Simulation summary

crystal; symmetry; case; experiment; theory; remark; result
Li4NH (lithium nitride hydride); I41/a, tetragonal; (001) face, d_slab = 4.9 Å; -; WC; -; calculated band gap 1.17 eV
HfN (hafnium(III) nitride); P63/mmc, hexagonal; (10-10) face, d_slab = 8.1 Å; -; DFT-PBEsol; -; density of states within about 0.2 eV of the Fermi level 0.343 states/eV per atom
HfTiSi2; P21/m; (010) surface, 7.4 Å film; -; optB86b-vdW; doubtful: it includes the strain energy of another functional's geometry; surface energy 2.15 J/m²
Pt4Se3S5; -; sheet; -; DFT-PBEsol; doubtful; ionization potential 5.91 eV
NaH (sodium hydride); I4/mmm, tetragonal; Sr replacing Na (Sr_Na), (001)-oriented, in-plane biaxial strain of +1%, 1 of 16 sites doped; -; DFT-PBE; -; "lattice constant a 3.455 Å; lattice constant c 4.917 Å; mean distance from the doped site to its 6 nearest neighbours 2.480 Å; change in volume per atom 2.686 %"
InAlO3; R3, rhombohedral; -; -; DFT-PBEsol; -; "elastic constant C44 61.77 GPa; highest zone-centre vibration of the computed cell 672.9 cm⁻¹"
NaGaSiGeO6; C2, monoclinic; -; -; DFT-PBEsol; -; "mean distance from Si to its 4 nearest neighbours 1.643 Å; mean distance from Ge to its 4 nearest neighbours 1.754 Å"
TaGaAs(001) surface; C2, monoclinic; d_slab = 11.3 Å; -; DFT-PBEsol; -; surface energy 1.76 J/m²
MnFeNi(11-20) surface; P3m1, trigonal; d_slab = 6.1 Å; -; DFT-PBE; doubtful: it includes the strain energy of another functional's geometry; surface energy 2.87 J/m²
InGaS3; C2/m; (110) surface, 11.0 Å film; -; DFT-HSE06; -; electron affinity 5.08 eV
BAlSb2(11-20) surface; R3m, rhombohedral; d_slab = 6.1 Å; -; DFT (LDA); -; surface energy 0.57 J/m²
In5GaAlN7; R3m; -; -; DFT-PBE; -; "lattice constant a 3.452 Å; lattice constant c 59.63 Å"
RuIrO4; P-421m, tetragonal; neutral Ir monovacancy (V_Ir), 24-atom supercell, elemental reference states; -; DFT-r2SCAN; -; defect formation energy 3.42 eV
Zn3Pb; Pm-3m, cubic; -; -; DFT-PBE; -; elastic Debye temperature 104.0 K
Au (gold); Fm-3m, cubic; (311) face, d_slab = 6.2 Å; Au (Fm-3m): work function 5.1 eV (photoelectric); r2SCAN+D4; -; work function 5.11 eV
B1 lead monosulfide(001) surface; -; d_slab = 18.0 Å; bulk PbS (rocksalt, Fm-3m): smallest direct gap 0.41 eV (300 K); DFT-PBEsol; -; calculated smallest direct gap 0.911 eV
delta-NbNi3(100) surface; -; d_slab = 8.5 Å; -; DFT (LDA); doubtful: it includes the strain energy of another functional's geometry; surface energy 2.83 J/m²
rock-salt magnesium monoxide(110) surface; -; d_slab = 6.0 Å; MgO (Fm-3m): ionisation energy 6.7 eV (MIES); DFT (LDA); -; ionization potential 5.10 eV
Mg2Pb (dimagnesium plumbide); Fm-3m, cubic; Cu replacing Mg (Cu_Mg), substitution level 1/16; -; DFT-r2SCAN; -; "lattice constant a 6.786 Å; mean distance from the doped site to its 4 nearest neighbours 2.880 Å; change in volume per atom -1.511 %"
MoCoSi; F-43m, cubic; Ru replacing Co (Ru_Co), with 25% ruthenium; -; DFT-r2SCAN; -; "net spin moment of the cell 2.29 μB; largest spin moment on one atom 0.396 μB"
La2O3; C2/m; Ba substituting for La, under -4.5% of biaxial strain in the (11-20) plane, 25% Ba; -; r2SCAN+D3(BJ)-ATM; -; "net spin moment of the cell 1 μB; largest spin moment on one atom 0.324 μB"
Li2Mg; Cmcm, orthorhombic; -; -; DFT-PBE; -; volume 20.4 Å³ per atom
CsSrCl3 (cesium strontium chloride); Cmcm, orthorhombic; -; -; PET-MAD-S 1.6 (machine-learned potential); -; "shear modulus (Hill average) 8.76 GPa; Young's modulus (Hill average) 22.78 GPa; Poisson's ratio (Hill average) 0.300; longitudinal speed of sound in a polycrystal 3.119 km/s; transverse speed of sound in a polycrystal 1.668 km/s; elastic Debye temperature 170.4 K"
C11b CuZr2(001) surface; -; d_slab = 5.5 Å; -; DFT-r2SCAN; -; work function 3.72 eV